First-principles data

Compound	System	Method	Remark	Activation energy (Ea) relative to the adsorbed reactant state [eV]
the reaction Rh(acac)* → Rh* + acac* on Rh(111)	acac: acetylacetonate	RPBE//rev-vdW-DF2	the saddle has no imaginary mode on a rigid slab	0.86
the reaction P2* → 2 P* on Si-terminated IrSi(011) (axes b < a < c)	-	rev-vdW-DF2	this method missed its lab check	0.84